DFT results

Task: estimate the HSE06 ΔSCF on r²SCAN geometries result for a substitutional Cl impurity at the O site (Cl(O)) in periclase (magnesium oxide) (charge +1, atom: Mg with 5 O at 1.94 to 2.12 Å and 1 Cl at 2.32 Å, 2.3 Å from the defect) (remark: such values missed their lab check, which had only other elements; the frozen core may make Mg's shifts 10 to 20% too large).
Answer: Mg 2p binding energy shift with respect to the pristine bulk 0.66 eV